Simulation summary

CCSD(T) (PySCF, basis: def2-TZVPD, threshold: 0.0001) predicts that the elimination of CF3COF from F3Si-OCF2CF3 has an energy change of the reaction of -0.152 eV.

CCSD(T) at the basis limit gives the reaction of F(HO)2Si-OSiF3 with two HF molecules an energy change of the reaction of -0.156 eV.

MP2 (Psi4, basis: jun-cc-pV(Q+d)Z) gives the elimination of SiF2 from F2(H3SiO)Si-SiF3 an energy change of the reaction of 1.245 eV.